{"compound": "Ga2AlNSb2", "space_group": "#156", "method": "PET-OMat-S (machine-learned potential)", "lowest optical phonon at the zone centre (negative if imaginary) [cm⁻¹]": 23.88}
{"compound": "HfPbSe3Te", "space_group": "#156", "method": "r2SCAN+D3(BJ)", "lowest optical phonon at the zone centre (negative if imaginary) [cm⁻¹]": 17.47}
{"compound": "KAuF6", "space_group": "R-3m", "method": "HSE06 hybrid DFT", "lowest optical phonon at the zone centre (negative if imaginary) [cm⁻¹]": -28.15}
{"compound": "Co2PdAl3", "space_group": "#123", "method": "AM05", "lowest optical phonon at the zone centre (negative if imaginary) [cm⁻¹]": 107.0}
{"compound": "VPt2Ni2", "space_group": "#12", "method": "HSE06 hybrid DFT", "lowest optical phonon at the zone centre (negative if imaginary) [cm⁻¹]": 123.0}
{"compound": "Sr2Co2OSe2F2", "space_group": "I4/mmm", "system": "at 12 GPa", "method": "PET-OMat-S (machine-learned potential)", "lowest optical phonon at the zone centre (negative if imaginary) [cm⁻¹]": 112.1}
{"compound": "CdZn3S4", "space_group": "#38", "system": "-1.6% biaxial strain parallel to (001)", "method": "r2SCAN meta-GGA", "lowest optical phonon at the zone centre (negative if imaginary) [cm⁻¹]": 47.22, "mean electronic relative permittivity": 5.482, "long-wavelength refractive index (mean over directions)": 2.341}
{"compound": "Ba2CuO3", "space_group": "Immm", "method": "optB88-vdW", "lowest optical phonon at the zone centre (negative if imaginary) [cm⁻¹]": 91.35}
{"compound": "SnPdTe3S", "space_group": "#8", "method": "HSE06+D3(BJ)", "remark": "doubtful", "lowest optical phonon at the zone centre (negative if imaginary) [cm⁻¹]": 46.24}
{"compound": "Nb2W5", "space_group": "#166", "system": "+0.5% biaxial strain parallel to (0001)", "method": "HSE06 hybrid DFT", "remark": "doubtful: differences from other cells or methods may come from unequal k-meshes, smearings or other settings", "lowest optical phonon at the zone centre (negative if imaginary) [cm⁻¹]": 145.7}
{"compound": "In2Al3As3P2", "space_group": "#160", "method": "PET-OMat-S (machine-learned potential)", "lowest optical phonon at the zone centre (negative if imaginary) [cm⁻¹]": 41.41}
{"compound": "Rb2Li2PtO4", "space_group": "#12", "system": "lattice parameters set to K2Li2PtO4 values", "method": "GGA-PBEsol", "lowest optical phonon at the zone centre (negative if imaginary) [cm⁻¹]": 78.27, "mean electronic relative permittivity": 4.727, "long-wavelength refractive index (mean over directions)": 2.174}
{"compound": "RbKBr2F2", "space_group": "#63", "method": "GGA-PBEsol", "lowest optical phonon at the zone centre (negative if imaginary) [cm⁻¹]": 43.79, "mean electronic relative permittivity": 2.853, "long-wavelength refractive index (mean over directions)": 1.689}
{"compound": "Zr3SnO8", "space_group": "#215", "method": "HSE06 hybrid DFT", "lowest optical phonon at the zone centre (negative if imaginary) [cm⁻¹]": 123.0}
{"compound": "K2AuCuSe2", "space_group": "#12", "method": "r2SCAN meta-GGA", "lowest optical phonon at the zone centre (negative if imaginary) [cm⁻¹]": 25.03, "mean electronic relative permittivity": 4.776, "long-wavelength refractive index (mean over directions)": 2.185}
{"compound": "aluminium niobate", "space_group": "#216", "method": "PBEsol+U", "lowest optical phonon at the zone centre (negative if imaginary) [cm⁻¹]": 51.01, "mean electronic relative permittivity": 2.319, "long-wavelength refractive index (mean over directions)": 1.523, "birefringence (extraordinary less ordinary index)": 0.000}
{"compound": "Hg2Mg2Se3Te", "space_group": "P-4m2", "system": "+0.8% biaxial strain in the (100) plane", "method": "r2SCAN meta-GGA", "lowest optical phonon at the zone centre (negative if imaginary) [cm⁻¹]": 12.63}
{"compound": "IrAu3", "space_group": "#139", "method": "GGA-PBEsol", "lowest optical phonon at the zone centre (negative if imaginary) [cm⁻¹]": 102.6, "resistivity from phonons at 300 K (in the basal plane) [μΩ cm]": 14.48, "resistivity from phonons at 300 K (along c) [μΩ cm]": 17.68, "electron-phonon coupling constant λ": 0.245, "electrons' mean free path at 300 K [nm]": 7.955}
{"compound": "Na3TeF", "space_group": "#221", "system": "(001) biaxial strain, ε_∥ = -2.4%, ε_⊥ = 0", "method": "GGA-PBEsol", "lowest optical phonon at the zone centre (negative if imaginary) [cm⁻¹]": 116.4}
{"compound": "ZrSe", "space_group": "#129", "system": "lattice parameters set to ZrS values", "method": "HSE06 hybrid DFT", "lowest optical phonon at the zone centre (negative if imaginary) [cm⁻¹]": -84.52}
{"compound": "Fe2Co2PtNi", "space_group": "#123", "method": "r2SCAN meta-GGA", "lowest optical phonon at the zone centre (negative if imaginary) [cm⁻¹]": 106.9}
{"compound": "ScIn3GaN5", "space_group": "#160", "system": "-0.75% biaxial strain parallel to (0001)", "method": "GGA-PBEsol", "lowest optical phonon at the zone centre (negative if imaginary) [cm⁻¹]": 49.02}
{"compound": "ZrAuCu2", "space_group": "Pmm2", "method": "PET-MAD-S 1.6 (machine-learned potential)", "remark": "doubtful: it relaxed to a cell whose proportions differ from the given one's by over 8%", "lowest optical phonon at the zone centre (negative if imaginary) [cm⁻¹]": 94.76}
{"compound": "Ti3Ir2Pt", "space_group": "#123", "system": "+1.2% biaxial strain parallel to (001)", "method": "r2SCAN meta-GGA", "lowest optical phonon at the zone centre (negative if imaginary) [cm⁻¹]": 60.70}
{"compound": "niobium tetrafluoride", "space_group": "#139", "system": "+1% [100] uniaxial strain", "method": "rVV10", "lowest optical phonon at the zone centre (negative if imaginary) [cm⁻¹]": 84.55}
{"compound": "MnCu2SiS4", "space_group": "#31", "method": "GGA-PBEsol", "lowest optical phonon at the zone centre (negative if imaginary) [cm⁻¹]": 58.07}
{"compound": "BeIn2SnAs2P2", "space_group": "#5", "method": "GGA-PBEsol", "lowest optical phonon at the zone centre (negative if imaginary) [cm⁻¹]": 67.79}
{"compound": "MgZnO2", "space_group": "R3m", "method": "GGA-PBEsol", "lowest optical phonon at the zone centre (negative if imaginary) [cm⁻¹]": 115.9, "mean lattice thermal conductivity at 300 K [W/(m K)]": 41.86, "lattice thermal conductivity across the c axis at 300 K [W/(m K)]": 47.77, "lattice thermal conductivity along the c axis at 300 K [W/(m K)]": 30.03, "mean lattice thermal conductivity at 300 K with a single isotope of each element [W/(m K)]": 45.60}
{"compound": "CdAu2Al", "space_group": "P4/mmm", "method": "GGA-PBEsol", "lowest optical phonon at the zone centre (negative if imaginary) [cm⁻¹]": -35.88}
{"compound": "cubic calcium metasilicate perovskite", "space_group": "#221", "system": "+1% [001] uniaxial strain", "lab value": "unstrained CaSiO3 (wollastonite, P-1): refractive index = 1.61 (average index), size of the birefringence = 0.014 (at 589 nm, gamma minus alpha)", "method": "GGA-PBEsol", "lowest optical phonon at the zone centre (negative if imaginary) [cm⁻¹]": 211.9, "mean electronic relative permittivity": 3.833, "long-wavelength refractive index (mean over directions)": 1.958, "birefringence (extraordinary less ordinary index)": 0.005}
{"compound": "PdPtNi2", "space_group": "P4/mmm", "method": "r2SCAN meta-GGA", "lowest optical phonon at the zone centre (negative if imaginary) [cm⁻¹]": 124.0}
{"compound": "NbV2In3", "space_group": "C2/m", "method": "GGA-PBEsol", "lowest optical phonon at the zone centre (negative if imaginary) [cm⁻¹]": 92.68}